Computed values

| Crystal | Space group | Functional | Average volume of nitrogen atoms by Bader partitioning [Å^3] | Average volume of hydrogen atoms by Bader partitioning [Å^3] | Average volume of ruthenium atoms by Bader partitioning [Å^3] | Average volume of carbon atoms by Bader partitioning [Å^3] | Average volume of oxygen atoms by Bader partitioning [Å^3] | Average volume of sulfur atoms by Bader partitioning [Å^3] |
|---|---|---|---|---|---|---|---|---|
| C26H28Cl2N4O2RuS2 | C2 | r2SCAN+rVV10 | 11.1 | 6.4 | 13.2 | 10.8 | 18.1 | 10.5 |